Calculated properties

r2SCAN+rVV10 run on monoclinic ordered PtTe1.5Se0.5 [No. 12] finished: elastic modulus c44 = 66.3 GPa, elastic modulus c55 = 40.3 GPa, elastic modulus c66 = 21.1 GPa, elastic modulus c15 = 35.9 GPa, elastic modulus c25 = 3.0 GPa, elastic modulus c35 = 28.0 GPa
r2SCAN meta-GGA run on cubic Ti-Al compound TiAl12 [No. 204] finished: absorptive part of the interband relative permittivity at 0.5 eV = 132, absorptive part of the interband relative permittivity at 0.75 eV = 105, absorptive part of the interband relative permittivity at 1 eV = 92, absorptive part of the interband relative permittivity at 1.25 eV = 80, absorptive part of the interband relative permittivity at 1.5 eV = 65, absorptive part of the interband relative permittivity at 2 eV = 39
r2SCAN meta-GGA run on orthorhombic La-Co-Ga compound LaCo6Ga6 [No. 71] finished: DOS(EF) = 0.42 per eV per atom
r2SCAN meta-GGA run on MgIrSn2 [Cmcm] finished: calculated bandgap energy = 0.00 eV
r2SCAN meta-GGA run on tetragonal Y-Ti-Co compound Y4TiCo5 [No. 123] finished: volume = 18.1 Å^3/atom
r2SCAN meta-GGA run on cubic Hf-Ni-Pt-Al compound HfNiPtAl [No. 216] finished: 450 nm reflectance = 41 %, 550 nm reflectance = 42 %, 633 nm reflectance = 33 %, 650 nm reflectance = 32 %
r2SCAN meta-GGA run on hexagonal Hf-Cu-Ga compound HfCuGa [No. 194] finished: elastic modulus c11 = 260 GPa, elastic modulus c12 = 85.4 GPa, elastic modulus c13 = 99.4 GPa, elastic modulus c33 = 189 GPa, elastic modulus c44 = 89.7 GPa
r2SCAN+U run on orthorhombic calcium chromium oxide (Ca2CrO4) [No. 33] finished: calculated bandgap energy = 1.82 eV